According to DFT-PBEsol, V2Ir3 (I4/mmm, tetragonal) (remark: doubtful: the cell is unstable against strain in DFT) has a C11 of 106.0 GPa, a C12 of 514.6 GPa, a C13 of 227.2 GPa, a C33 of 402.5 GPa and a C44 of 105.0 GPa.

According to DFT-HSE06, Cr3Si-type Nb3Pt has a DOS near E_F (about ±0.4 eV) of 0.802 states/eV per atom.

At the DFT-PBEsol level, CdZnO2 (P3m1) shows a volume per atom of 13.8 Å³ per atom.

According to DFT-HSE06, wurtzite BeO (P63mc) has a calculated band gap E_g of 9.53 eV. In the lab, it shows a band gap of 10.6 eV.